PBEsol on HSE06 geometries run on beta-gallium(III) oxide, C_O defect, charge +3, spin 1/2, on the O site with 3 Ga at a mean 1.91 Å, about C1 symmetry, nucleus: Ga with 3 O at 1.81 to 1.86 Å and 1 C at 2.01 Å, 2.01 Å from the atom with the most spin (remark: this charge is never the stable one) finished: CQ(⁶⁹Ga) = -34.0 MHz, atomic spin population (Voronoi partitioning) = 0.023 electrons
DD-PBE0 on HSE06 geometries run on monoclinic IGZO (InGaZnO4) (space group P2/m, No. 10), Sn_Ga–F_i pair, Ga and Zn ordered in rows, charge +1, spin 1/2, about Cs symmetry, nucleus: Ga with 5 O at 1.90 to 2.01 Å, 2.01 Å from the atom with the most spin (remark: the sign means little, as η is near 1) finished: CQ(⁶⁹Ga) = 9.54 MHz
r2SCAN on HSE06 geometries run on gallium(III) nitride (GaN), N_i defect, charge +1, spin 1, about Cs symmetry, nucleus: Ga with 4 N at 1.90 to 1.96 Å, 1.96 Å from the atom with the most spin finished: CQ(⁶⁹Ga) = 42.4 MHz, atomic spin population (Voronoi partitioning) = 0.034 electrons
HSE06 run on alpha-quartz silicon dioxide, Ga_Si–N_O pair, charge 0, spin 1, about C1 symmetry, nucleus: Ga with 3 O at 1.76 to 1.77 Å and 1 N at 2.00 Å, part of the defect, 2.0 Å from the atom with the most spin finished: CQ(⁶⁹Ga) = 52.4 MHz, electric field gradient asymmetry parameter = 0.16, atomic spin population (Voronoi partitioning) = -0.001 electrons, s-orbital spin population in the atom's PAW sphere = -0.006 electrons, Np↑ − Np↓ in the atom's PAW sphere = -0.011 electrons, d contribution to the site's PAW-sphere spin magnetisation = 0.008 electrons
PBEsol on HSE06 geometries run on β-silicon nitride (space group P63/m, No. 176), Ga_Si defect, charge 0, spin 1/2, about Cs symmetry, nucleus: Ga with 4 N at 1.85 to 1.95 Å, part of the defect, 1.95 Å from the atom with the most spin finished: CQ(⁶⁹Ga) = 18.9 MHz, atomic spin population (Voronoi partitioning) = -0.002 electrons